Simulation summary

Task: estimate the PBEsol result for tetragonal SrZnF4 [I41/a].
Answer: unit-cell parameter a 5.431 Å, c-axis lattice parameter 11.62 Å, mass per unit volume 4.436 g/cc and average nearest-neighbour interatomic distance 2.012 Å
Experimentally, SrZnF4 (I41/a) has a = 5.44, c = 11.645 Å (scheelite).

Task: estimate the SevenNet-l3i5 (machine-learned potential) result for trigonal Hf2Ta3NbC6 [P-3m1].
Answer: V/N 11.7 Å³ per atom

Task: estimate the MACE-MPA-0 (machine-learned potential) result for tetragonal beryllium selenate [I-4].
Answer: lowest zone-centre optic mode frequency (negative when imaginary) 168.0 cm⁻¹

Q: What does PBEsol give for triclinic ScBi2SbS6 [P1] (-1.2% [001] uniaxial strain)?
A: The static ε_r is 34.9.

Q: What does r²SCAN give for monoclinic Na2AcYTe2S2 [P2/m]?
A: The formation energy is -1.79 eV/atom.

Task: estimate the r2SCAN+D3(BJ) result for triclinic scandium dioxide [P-1].
Answer: DOS within ~0.2 eV of E_F 0.311 states/eV per atom

Q: What does r2SCAN+rVV10 give for Ge2SSe3 [P-1] (on the lattice of Hf2SSe3) (remark: doubtful: the gap is so narrow that the bands may be crossed or inverted)?
A: The calculated energy gap is 0.06 eV.

Task: estimate the r²SCAN result for TiTaVRh [F-43m].
Answer: calculated energy gap 0.00 eV

Q: What does PBEsol give for monoclinic Sb2SO6 [C2/c] (biaxial ε_∥ = -1.5%, (010) plane)?
A: The static ε_r is 21.7.

Q: What does CHGNet 0.3.0 (machine-learned potential) give for Ti2CuPd5 [I4/mmm] (-1.2% biaxial strain in the (001) plane)?
A: The V/N is 14.7 Å³ per atom.

Q: What does r²SCAN give for orthorhombic Cu3Co [Pmmm]?
A: The formation energy is 0.12 eV/atom.

Q: What does LDA give for Hf4AlPb [I422] (remark: doubtful)?
A: The enthalpy of mixing ΔH_mix from the I4/mcm end members Hf2Pb and Hf2Al is -10.35 meV atom⁻¹.

Task: estimate the PET-OMAD-S (machine-learned potential) result for tetragonal ScTiCu [P4/nmm].
Answer: bulk modulus K 91 GPa

Task: estimate the PBEsol result for Zr2Si2TeSe [P4mm] (-2% biaxial strain in the (110) plane).
Answer: DOS within ~0.2 eV of E_F 0.103 states/eV per atom, strain energy 11.49 meV atom⁻¹ and average in-plane normal stress (+ tensile, − compressive) -4.917 GPa

Task: estimate the LDA result for tetragonal Al4AsSb3 [P-4m2].
Answer: V/N 27.1 Å³ per atom

Q: What does r2SCAN+SOC give for tetragonal Au4ZrS4 [I-42m]?
A: The V/N is 22.5 Å³ per atom.

Task: estimate the r2SCANh result for orthorhombic La2YC3O9F3 [Amm2] (remark: doubtful: it includes the strain energy of another functional's geometry).
Answer: enthalpy of mixing ΔH_mix from the P-62m end members LaCO3F and YCO3F 7.119 meV atom⁻¹

Task: estimate the PBEsol result for hexagonal Ti5In [P-62m] (biaxial ε_∥ = +1%, (0001) plane) (remark: without LO-TO splitting).
Answer: maximum zone-center phonon frequency (no LO-TO splitting) 245 cm⁻¹

Q: What does PBEsol give for tetragonal Sc3Ni2Cd [P4/mmm]?
A: The formation energy is -0.44 eV/atom.

Q: What does HSEsol give for triclinic Fe2AsPTe2 [P-1] (remark: doubtful)?
A: The electron effective mass is 1.19 m_e.

Q: What does PBEsol give for monoclinic Cd5ZnS4Se2 [Cm]?
A: The V/N is 24.8 Å³ per atom.

Q: What does WC give for tetragonal LaHg3Al [I4mm]?
A: The DOS within ~0.2 eV of E_F is 0.424 states/eV per atom.

Task: estimate the HISS result for rhombohedral TiSiC2 [R3m] (biaxial ε_∥ = +2%, (0001) plane).
Answer: calculated energy gap 2.17 eV

Task: estimate the r2SCAN+D3(BJ) result for rhombohedral SrAg6F8 [R-3].
Answer: calculated energy gap 1.19 eV